We ran rev-vdW-DF2 on OH adsorbed on bare Re(0001) (coverage 0.95 per nm², intact) and found that its min. d(O–Re), adsorbate O to surface Re is 2.16 Å.